First-principles data

- half-Heusler niobium iron antimonide: optB88-vdW spin magnetic moment μS on the niobium atom 0.00 μ_B, spin magnetic moment μS on the iron atom 0.00 μ_B
- C15 NbCr2: HSE06+D3 spin magnetic moment μS on the niobium atom 0.01 μ_B, spin magnetic moment μS on the chromium atom 0.09 μ_B